r²SCAN gives an O atom (bonded to 3 Ga; 3.46 Å from the defect) at an O vacancy (charge +2; the missing O was bonded to 3 Ga; nearest metals Ga at 1.7 Å, Ga at 2.1 Å, Ga at 2.2 Å, Ga at 2.5 Å and Ga at 3.3 Å) in amorphous In-Ga oxide (In:Ga = 1:5) (remark: not checked against measurements; a learned potential made the glass; without the cell's charged background, about 0.2 eV higher per unit of positive charge; with the core hole its sign may differ) an initial-state O 1s core-level shift (CLS) from the mean O binding energy in the defect-free film of -0.03 eV and an initial-state O 1s core-level binding energy shift relative to the same atom in the defect-free structure of -0.05 eV.

HISS + one-dimensional multiphonon theory with HSE06 coupling predicts that the Fe_Si defect in β-silicon carbide (total magnetic moment 3 μB for q = +1 and 4 μB for q = 0) (remark: from an extrapolated curve; such values missed their lab check badly, and real capture can be far faster) has a direct NMP hole capture cross section, 300 K, charge state 0 of 1.3e-15 cm².

TASK gives interstitial H near the interface of nitrided SiO2 on 4H-SiC(11-20) (1.4 Å into the amorphous SiO2 from interface 1, bonded to 1 N at charge +1, bonded to 1 Si at charge -1) (remark: one site in one model; the H stays a proton, with its electrons on the stack's own atoms; its depth differs with its charge; the same calculation in HSE06 missed its lab check) an effective U for charge state 0 of -2.61 eV.

DD-PBE0 on r²SCAN geometries predicts that interstitially incorporated Ir in amorphous MgAl2O4 (Fermi level in the centre of the gap) (remark: not checked against measurements; a learned potential made the glass) has an equilibrium charge state of 1 e.

r²SCAN gives a Zn atom (neighbours O at 1.86, 1.93, 2.05 and 2.08 Å; nearest metal In at 2.84 Å; 2.71 Å from the defect) at an O vacancy (charge +2; the missing O was bonded to 2 Ga and 2 Zn; nearest metals Ga at 1.7 Å, Zn at 2.1 Å, Ga at 2.5 Å, Zn at 2.7 Å and Ga at 3.1 Å) in InGaZnO4 in a low-density amorphous state at 4.75 g/cm³ (remark: not checked against measurements; a learned potential made the glass; includes a lasting rearrangement of the glass; without the cell's charged background, about 0.2 eV higher per unit of positive charge; with the core hole its sign may differ) an initial-state Zn 1s core-level shift (CLS) from the mean Zn binding energy in the defect-free film of 0.30 eV and an initial-state Zn 1s core-level binding energy shift relative to the same atom in the defect-free structure of 0.82 eV.

harmonic transition-state theory on RPBE//rev-vdW-DF2 gives the splitting of surface-bound RhF4 into surface-bound RhF3 and F on the Al/Rh-terminated (110) face of RhAl already carrying 7.9 adsorbed carbon atoms per square nanometer (A = 1.01 nm²) (remark: the surface itself rearranges; the layer rearranges into a lower form than its reference; the layer has a lower arrangement that the search missed; counts from the reactant's rearranged layer; may include a further rebuilding of the surface; the layer is metastable; no saddle was found on the path; further bonds break past the saddle) a log10 k_f(200 °C) in s⁻¹ of 13.0, a log10 k_f(300 °C) in s⁻¹ of 13.1 and a log10 k_f(400 °C) in s⁻¹ of 13.1.

HSE06 on r²SCAN+rVV10 geometries predicts that NaCl-type GaN with 8.33% Li and 16.7% Si substitution on the cation sublattice (fully relaxed Ga36Si8Li4N48 supercell, one special quasi-random structure) (remark: the same calculation in r2SCAN+rVV10 missed its lab check) has an energy relative to the wurtzite phase of 803.6 meV per formula unit.

PBEsol on r²SCAN+rVV10 geometries gives perovskite SrZrO3 with 1 W for Zr and 1 Sr vacancy in 8 formula units (lowest arrangement found, stress-free, space group P1, pseudocubic axes a ≤ b ≤ c) (remark: not checked against measurements) an average Born effective charge of W along the a axis of 8.29 e, a ⟨Z*_bb⟩ of W of 8.04 e, a mean cc component of the Born effective charge tensor of W of 7.95 e, an average Born effective charge of O along the a axis of -2.84 e, a ⟨Z*_bb⟩ of O of -2.81 e and a mean cc component of the Born effective charge tensor of O of -2.87 e.

HSE06 gives Ga on As's site near the interface of pseudomorphic In0.5Ga0.5As on InP(001) (3.8 Å into the In0.5Ga0.5As from interface 1, at a site bonded to 2 Ga + 2 In) (remark: one site in one model; this method missed its lab check) an isotropic 69Ga hyperfine splitting constant of the atom bearing the most spin density, in the +1 charge state of -58.6 MHz.

r²SCAN gives an isolated [0001] wire in vacuum, 0.61 nm in diameter, of Cu2Al3 in P-3m1 (Al6Cu4 per period, 10 atoms in total) (remark: partly reconstructed from the ideal cut) a broadened density of states at the Fermi level (E_F in the band gap) of 0.0099 states/(eV atom).

HISS predicts that a V_As defect in the vicinity of the interface between Al2O3 and the Ga-terminated (001) surface of GaAs (7.6 Å into the GaAs from interface 1, the upper cation-terminated (001) face of GaAs against Al2O3, at a site bonded to 4 Ga, Fermi level at the VBM of GaAs, against grey As) (remark: one site in one model; the defect moves or rebonds away from this site; not converged with the cell's size; not checked against measurements) has a defect formation energy E_f for q = -2 of 6.59 eV and a defect formation energy E_f for q = -3 of 7.26 eV.

HSE06 ΔSCF on HSE06+D3(BJ) geometries gives an O atom (bonded to 4 Hf at 2.11 to 2.27 Å; 2.6 Å from the defect's centre; 5.0 Å into the amorphous HfO2 from the interface) at an O vacancy (charge 0; 6.4 Å into the amorphous HfO2 from the interface) in a stack of 1L WSe2 covered by amorphous HfO2 (remark: atoms' shifts narrowly missed their lab check; one small model of the interface) a ΔE_B(O 1s) referenced to the average line position inside the a-HfO2 layer without the defect of 0.24 eV.